Simulation summary

r2SCAN+D3(BJ) predicts that ZrSn₂S₆ (space group C2/m) has a m_e* of 0.78 m₀.

SevenNet-l3i5 (machine-learned potential) gives the (0001) surface of akimotoite (MgSiO3) (space group R-3) (4.6 Å film) a surface energy of 1.00 J m-2.

PBE gives Sb_Te in BaCd₂CTe (space group P3m1) (site fraction 1/6) a substitution energy E_sub of 1.25 eV.

PBEsol predicts that Sc₂O₃ (space group P-3m1) has a calculated minimum direct energy gap of 3.894 eV. As measured, Sc2O3 (Ia-3) has a band gap of 6.0 eV (approximate).